Simulation summary

[DFT (r2SCAN)] Si substituting for Ru at the coincidence interface of RuAl(110) with Ti-terminated TiN(111), substituting on the most open Ru site, one solute atom per 1.64 nm², matched at 13:21 surface cells, rotated by 11.3°, TiN strained by 1.7% and -1.2% (remark: not checked against measurements; an idealized interface, with no sites tried inside the TiN): segregation energy relative to a substitutional site in bulk RuAl (negative = favorable segregation) = 0.20 eV
[ωB97X-D3(BJ)] gas-phase protolysis Ru(CH3)Cp(CO)2 + HCOOH → Ru(HCOO)Cp(CO)2 + CH4: Δ_rS(298 K, 1 bar) = -32.6 J/(mol K), ZPE contribution to the enthalpy of reaction = -5.6 kJ/mol
[DD-r²SCAN] tetragonal rutile SnO2, N_O defect, spin-polarized, total moment 2 μB at charge state +3 and 1 μB at charge state +2 (remark: it has rearranged away from the named sites; one charge is never the lowest (negative U); such values missed their lab check): luminescence band width at 0 K for capture of an electron by the defect with charge +3 = 0.60 eV
[binary-encounter-Bethe (BEB) theory on G0W0 levels//ωB97X-D3(BJ)] gaseous ReO3H, name: hydridotrioxorhenium (remark: not checked against measurements): 15 eV total electron ionisation (EI) cross-section = 0.445 Å², 20 eV total electron ionisation (EI) cross-section = 2.28 Å², 30 eV total electron ionisation (EI) cross-section = 5.12 Å², 50 eV total electron ionisation (EI) cross-section = 7.86 Å², 70 eV total electron ionisation (EI) cross-section = 8.80 Å², 100 eV total electron ionisation (EI) cross-section = 9.04 Å²
[LAK on r²SCAN geometries] a-InGaO (In:Ga = 3:1), O atom (bonded to 2 In and 2 Ga; 3.97 Å from the defect) at an O vacancy (charge +2; the missing O was bonded to 3 In and 1 Ga; nearest metals In at 1.9 Å, In at 2.2 Å, Ga at 2.4 Å, In at 2.6 Å and In at 3.3 Å) (remark: such values missed their lab check; a learned potential made the glass): ¹⁷O QCC (C_Q) = 2.67 MHz
[hybrid DFT (HSE06)] zinc blende AlAs [F-43m], F_i defect, defect charge of -1: smallest eigenvalue of the on-site force-constant matrix of F = 3.5 eV/Å², intermediate principal on-site spring constant k_mid of fluorine = 5.7 eV/Å², maximum principal value of the onsite force-constant tensor Φ_ii of the fluorine atom = 5.8 eV/Å²
[LAK on r²SCAN geometries] amorphous In-Zn oxide (In:Zn = 1:5), O atom (neighbours Zn at 1.97 Å (which has 4 O), Zn at 2.01 Å (4 O), Zn at 2.02 Å (3 O), Zn at 2.06 Å (5 O); 2.65 Å from the defect) at an O vacancy holding one H (charge -1; as H on metal; the missing O was bonded to 1 In and 3 Zn; nearest metals Zn at 1.8 Å, Zn at 2.0 Å, Zn at 2.2 Å, In at 2.7 Å and Zn at 3.0 Å) (remark: such values missed their lab check; a learned potential made the glass; it may ionize in a larger cell; metals trap two of the electrons, and in HSE06 such forms are almost never as stable as charge +1; includes a lasting rearrangement of the glass): ¹⁷O QCC (C_Q) = -2.10 MHz, EFG asymmetry parameter η = 0.83
[optB88-vdW//rev-vdW-DF2] bond-breaking step MoF5* → MoF4* + F* on hydrogen-precovered molybdenum (110), 10.7 H nm⁻², slab area 1.12 × 10⁻¹⁴ cm² per cell (remark: the same calculation in rev-vdW-DF2 missed its lab check on clean surfaces' barriers; an adsorbed state may be short-lived): activation barrier relative to the adsorbed reactant = 0.21 eV
[r²SCAN with HSE06 band edges] ordered inverse spinel Zn2SnO4 [P4122], Ti_Sn defect, chemical potentials referenced to the elemental phases (remark: not checked against measurements): ΔH_f (E_F = E_VBM + E_g/2) = -4.26 eV, stable charge state q at midgap E_F = 0.00 e
[rev-vdW-DF2//r²SCAN+rVV10] initially bare Si(100), with buckled dimers (p(2×2)), after adsorbing 13.5 N per nm², 1.18 nm² cell (remark: a rebuilt layer, which a real surface needn't reach; r2SCAN+rVV10 missed its lab check on level shifts): vacuum level shift relative to the unmodified surface, referenced to the electrostatic potential deep in the slab = -0.28 eV
[r²SCAN+rVV10] MgCp2 adsorbed on bare wurtzite ZnO(10-10), 0.75 intact molecules per nm² (remark: partly dissociated, with a bond stretched by over 18%): Q_Bader(adsorbate), net = 0.49 e, vacuum energy level shift on adsorption = -0.67 eV
[r²SCAN+rVV10] V_O near the SiO2/Si0.75Ge0.25(001) interface, Si0.75Ge0.25 strained to Si, 2.0 Å into the amorphous SiO2 from interface 1, total charge 0, reaction: Si-Si + HF → Si-F + H-Si (remark: one path at one site in one model; may include a change elsewhere in the stack; not checked against measurements): energy change from the isolated neutral site and gaseous HF to the initial state = -0.38 eV, energy of the transition state with respect to the neutral site plus free HF = 0.69 eV, ΔE_FS vs. neutral site + HF(g) = -1.81 eV
[rev-vdW-DF2] cluster of 2 Re atoms on a MoSe2 monolayer, before reaction with the surface (remark: the same calculation in r2SCAN+rVV10 missed its lab check; rests on an intact structure that is metastable against reacting with the surface; the flat form isn't level): energy of the non-flat (heaped or upright) geometry referenced to the flat-lying geometry = -0.52 eV
[harmonic transition-state theory on RPBE//rev-vdW-DF2] SiH3N(CH3)2* dissociation to SiH2N(CH3)2* and H* on NiSi(010) with mixed Ni/Si termination (indexed with b < a < c): log10 of the forward rate constant in s⁻¹ at 200 °C = 12.6, log10 of the forward rate constant in s⁻¹ at 300 °C = 12.7, log10 of the forward rate constant in s⁻¹ at 400 °C = 12.8, log10 of the site-normalized backward rate constant in s⁻¹ at unit coverages, 300 °C = 6.6, reactive sticking coefficient at 300 °C (log10) = -3.0
[optB88-vdW//rev-vdW-DF2] dissociation step *Zn(C2H5)2 → *Zn(C2H5) + *C2H5 on Cl/Ir(111) with 6.8 Cl atoms per nm² already on the surface, slab area 1.03 × 10⁻¹⁴ cm² per cell (remark: the same calculation in rev-vdW-DF2 missed its lab check on clean surfaces' barriers; an adsorbed state may be short-lived; it may split as it lands; the saddle is mainly another motion than the bond's breaking): activation barrier relative to the adsorbed reactant = 0.02 eV
[LAK on r²SCAN geometries] a-InZnO (In:Zn = 2:1), In atom (bonded to 5 O and 1 H; to 6 O without the defect; 2.26 Å from the defect) at an O vacancy holding two H (charge 0; as two H on metals; the missing O was bonded to 4 In; nearest metals In at 2.1 Å, In at 2.3 Å, In at 2.4 Å, In at 2.8 Å and Zn at 3.7 Å) (remark: such values missed their lab check, which had only other elements; a learned potential made the glass): ¹¹⁵In quadrupolar coupling constant C_Q = -151 MHz
[r²SCAN+rVV10 + spin-orbit coupling] 4% biaxially tensile-strained free-standing ML 2H-WS2 containing one F_S defect (remark: such values missed their lab check): trap level E_t − E_v (0/+) = 0.30 eV, trap depth E_c − E_t (0/+) = 0.68 eV, (+1/0) transition level referenced to vacuum = -5.37 eV
[RPBE on r²SCAN geometries] interstitially incorporated Hf in amorphous W39Si23N38, optimized from starting points in the largest free-volume pockets, avg. over sites (remark: the same calculation in r2SCAN missed its lab check; a learned potential made the glass; the glass settled further at some sites; other atoms move most in some hops; some hops don't start from their lowest state; an estimate, as the glass settled further at some sites; single hops understate the barrier to diffusion): dissolution energy at the saddle point of the lowest-barrier hop, relative to bulk Hf = 0.19 eV
[HSE06 ΔSCF on r²SCAN+rVV10 geometries] hydroxylated monoclinic HfO2 (001) facet with 7.6 μ-OH groups per nm², C atom (bonded to 3 F and C; C-F 1.33 to 1.37 Å, C-C 1.53 Å) of intact adsorbed hexafluoroacetylacetone (enol), at a coverage of 0.95/nm² (remark: its lab check passed, but had no case like this; at best metastable, as a reacted form is lower): BE(C 1s) relative to E_vac of the surface prior to adsorption (single-line experimental calibration) = 297.54 eV
[RPBE//rev-vdW-DF2] dmbd release from adsorbed Ru(dmbd)(CO)3, Ru(dmbd)(CO)3* → Ru(CO)3* + dmbd*, on Ru(10-15) at a NH precoverage of 5.9 nm⁻², 1.69 nm² cell, dmbd: 2,3-dimethylbutadiene (remark: the layer rearranges into a higher form than its reference, and a lower one may exist; the search may have missed a lower arrangement of the layer): transition-state energy referenced to the vapor-phase reactant = 0.22 eV
[DFT (r2SCAN)] amorphous Ga-Zn oxide (Ga:Zn = 5:1), O atom (bonded to 2 Ga and 1 Zn; 3.45 Å from the defect) at an O vacancy holding one H (charge -1; as H on metal; the missing O was bonded to 3 Ga; nearest metals Ga at 1.6 Å, Ga at 1.7 Å, Ga at 2.2 Å, Ga at 3.2 Å and Ga at 3.3 Å) (remark: not checked against measurements; a learned potential made the glass; metals trap two of the electrons; without the cell's charged background, about 0.2 eV higher per unit of positive charge; with the core hole its sign may differ): initial-state O 1s core-level shift (CLS) from the mean O binding energy in the defect-free film = -0.31 eV, defect-induced initial-state shift in the O 1s binding energy of the same atom = 0.01 eV
[DFT (r2SCAN)] wurtzite ZnO with 16.7% Na and 16.7% Y on the cation sublattice, zero pressure, one Zn32Na8Y8O48 SQS (remark: not checked against measurements): lattice constant a = 3.405 Å, unit-cell parameter c = 5.177 Å
[HSE06-D3(BJ)//r²SCAN+rVV10] NiF2 (110), reaction Ni* + 2 F* + HI(g) → Ni vacancy + NiFI(g) + HF(g) at a top Ni atom (originally bonded to 5 F), periodic surface cell, 1.20 nm² in area (remark: r2SCAN+rVV10 missed its lab check on which materials etch): overall reaction energy, normalized per atom removed = 4.37 eV
[HISS] La_Si near the a-La2O3/a-SiO2 interface, z = 2.7 Å into a-SiO2 (z = 0 at interface 1), bonding neighbors: 4 O (remark: one site in one model; shallow levels aren't counted; includes a wider rearrangement of the stack): charge state stable throughout the band gap of amorphous La2O3 = -1 e
[PBEsol with a finer k-mesh on r²SCAN+rVV10 geometries] short-circuited Ir/o-Hf0.5Zr0.5O2/Ir heterostructure (polar Pca2_1 phase, all layers (111)-oriented), 6 cation planes thick, ordered alloy, fcc Ir strained to fit the film, abrupt single-domain model, polarization counted from cubic fluorite, with 1/2 O added and 1/2 H added for each outermost cation at its top interface (remark: not checked against measurements): ΔE (P_up state minus P_down state) = -0.29 J/m²
[r²SCAN+rVV10] Ni(111) with a single adatom, reaction Ni* + 2 HCl(g) + N2H4(g) → NiCl2(N2H4)(g) + H2(g) at the added Ni atom (originally bonded to 3 Ni), periodic surface cell, 1.30 nm² in area (remark: not checked against measurements): overall reaction energy, normalized per atom removed = -1.63 eV
[harmonic transition-state theory on rev-vdW-DF2] the reaction SiH2I2* → SiHI2* + H* on Si-terminated NbSi2(10-12) precovered with 7.8 CH3 per nm², 1.53 nm² cell (remark: this method missed its lab check on clean surfaces' barriers; the surface itself rearranges; the layer rearranges into a higher form than its reference, and a lower one may exist; an adsorbate has partly split; may include a further rebuilding of the surface): log10 of the site-normalized backward rate constant in s⁻¹ at unit coverages, 300 °C = -0.3
[RPBE//rev-vdW-DF2] decomposition of Al(C2H5)3* to Al(C2H5)2* + C2H5* on Cl-covered Al/Sc-terminated Al3Sc(111) at 6.9 Cl/nm², slab area 1.16 × 10⁻¹⁴ cm² per cell (remark: the layer rearranges into a higher form than its reference, and a lower one may exist; the reactant is unbound in this method, so this means little): activation barrier relative to the adsorbed reactant = 1.50 eV
[DFT (r2SCAN)] diamond-cubic Ge, C_Ge–F_i center, at the measured lattice, charge +1, Cs symmetry, local vibrational mode: the 2nd highest of 4: KE(defect C)/KE(mode) = 0.84, KE(defect F)/KE(mode) = 0.09, kinetic energy distribution (KED) fraction for one germanium atom 1.87 Å from the defect's fluorine = 0.02, kinetic energy distribution (KED) fraction for one germanium atom 2.08 Å from the defect's carbon = 0.02, tilt of the defect C atom's oscillation direction away from ⟨100⟩ = 14 deg
[rev-vdW-DF2] hydroxylated α-cristobalite SiO2(101) (single silanols, 4.9 OH/nm²), band of the La-O stretch of OH bonded to La (one mode per cell) at the reacting site after the step La-O-H* + HfCl4 → La-O-HfCl3* + HCl (earlier: LaCp3 binds at O-H and loses Cp as CpH, then H2O replaces the grafted group's Cp with OH, releasing CpH (twice)), computational cell 1.6 nm² in area (remark: not checked against measurements; the product may have lower forms; less sure, as it couples to atoms that were held): IR intensity per cell with the field normal to the surface = 38 km/mol
[r²SCAN+rVV10] clean rutile GeO2(110) surface, etch step *GeF3 + HF(g) → *GeF3-F + H (on 1 O) (HF splitting its H-F bond; once the site has reacted with 3 HF), simulation box with 1.07 nm² in-plane area (remark: not checked against measurements; no saddle was found; sensitive to the slab's thickness): forward barrier from the starting geometry of the path = 0.00 eV
[r²SCAN ΔSCF] amorphous In-Ga-Zn oxide (In:Ga:Zn = 1:1:4), O atom (of a hydroxyl; neighbours Zn at 2.05 Å (which has 4 O), Zn at 2.12 Å (5 O), Zn at 2.13 Å (5 O); H at 0.965 Å; 0.97 Å from the defect) at interstitial H (charge -1; as a hydroxyl; nearest metals Zn at 2.5 Å, Zn at 2.5 Å, In at 2.7 Å, Zn at 2.7 Å and Zn at 2.8 Å) (remark: a learned potential made the glass; metals trap two of the electrons, and in HSE06 such forms are almost never as stable as charge +1; includes a lasting rearrangement of the glass; without the cell's charged background, about 0.2 eV higher per unit of positive charge): O 1s XPS binding energy shift vs. the mean over O atoms in the defect-free film = 1.13 eV